Calculated properties

- La6MgGe2S14 (P3), electrons: HSE06 + spin-orbit coupling Seebeck coefficient α for a doping density of 1e+21/cm³ at 600 K -66 μV/K
- tetragonal V5MnRu2 (I4/mmm): DFT (r2SCAN) TC 551 K
- monoclinic Zr2IrGe (P2_1/m), Mössbauer signal from 193Ir nuclei: DFT (r2SCAN) iridium quadrupole splitting Δ 1.44 mm/s, principal component of the electric field gradient at the iridium site 9.18 ×10²¹ V/m², iridium electric field gradient (EFG) asymmetry parameter 0.30
- Y3MgAu3In2 (Amm2): DFT (r2SCAN) magnesium electric field gradient (EFG) asymmetry parameter 0.04
- orthorhombic Sr2CaAsN (Imma): HSE06 + spin-orbit coupling intrinsic Seebeck coefficient at 600 K -312 μV/K, intrinsic Seebeck coefficient at 900 K -235 μV/K
- SnVO4 (I41md): GW (G0W0 from r2SCAN) calculated Eg (with SOC) 1.40 eV
- orthorhombic CsLiAmO3 (Cmcm): hybrid DFT (HSE06) calculated bandgap energy 1.30 eV
- Zr2Ni15Zn2 (R-3m): r2SCAN + spin-orbit coupling Zr orbital magnetic moment (spin quantization axis along a) -0.006 μ_B